Computed values

α-Al2O3 (space group R-3c), aluminum-site lanthanum adjacent to aluminum-site carbon (La_Al–C_Al), charge 0, spin 1/2, about C1 symmetry, nucleus: O with 3 Al at 1.79 to 1.84 Å, 2.45 Å from the atom with the most spin by PBEsol on HSE06 geometries -> ¹⁷O A_iso -18.5 MHz, anisotropic ¹⁷O hyperfine coupling constant b (A∥ = a + 2b) -6.18 MHz, ¹⁷O quadrupolar coupling constant C_Q 3.44 MHz, site spin magnetisation (Voronoi-cell integration) 0.040 electrons
baddeleyite-type HfO2, oxygen self-interstitial adjacent to hafnium-site tin (O_i–Sn_Hf), charge +1, spin 1/2, about C1 symmetry, nucleus: O with 3 Hf at 2.03 to 2.11 Å, 4.65 Å from the atom with the most spin by HSE -> ¹⁷O A_iso -2.96 MHz, anisotropic ¹⁷O hyperfine coupling constant b (A∥ = a + 2b) -2.48 MHz, ¹⁷O quadrupolar coupling constant C_Q -0.84 MHz, η 0.55, site spin magnetisation (Voronoi-cell integration) 0.014 electrons, N_p↑ − N_p↓ in the atom's PAW sphere 0.012 electrons
monoclinic ZrO2, zirconium-site cobalt (Co_Zr), charge +1, spin 2, about C1 symmetry, nucleus: O with 1 Co at 2.19 Å and 2 Zr at 2.25 to 2.28 Å, 2.19 Å from the atom with the most spin by DD-PBE0 on HSE06 geometries (remark: a lower, rearranged state exists; the ground state is unsure) -> ¹⁷O A_iso -22.4 MHz, anisotropic ¹⁷O hyperfine coupling constant b (A∥ = a + 2b) -30.3 MHz, ¹⁷O quadrupolar coupling constant C_Q -14.5 MHz, site spin magnetisation (Voronoi-cell integration) 0.955 electrons
tetragonal GeO2, germanium-site copper (Cu_Ge), charge 0, spin 3/2, about Cs symmetry, nucleus: O with 2 Ge at 1.82 to 1.87 Å and 1 Cu at 1.94 Å, 1.94 Å from the atom with the most spin by r2SCAN on HSE06 geometries (remark: in a test radical the isotropic part was over 25% off the all-electron value) -> ¹⁷O A_iso -23.5 MHz, anisotropic ¹⁷O hyperfine coupling constant b (A∥ = a + 2b) -7.18 MHz